Simulation summary

When VAlO3 in No. 148 (-1.5% biaxial strain in the (0001) plane) is calculated with MACE-MPA-0 (machine-learned potential), the energy relative to the unstrained cell is 5.535 meV/atom and the mean in-plane stress, positive in tension is -6.177 GPa.

We ran PET-MAD-S 1.6 (machine-learned potential) on Zr2TiPdSi4 in No. 6 (-3.6% biaxial strain in the (001) plane) and found that its energy relative to the unstrained cell is 30.96 meV/atom and its mean in-plane stress, positive in tension is -8.380 GPa.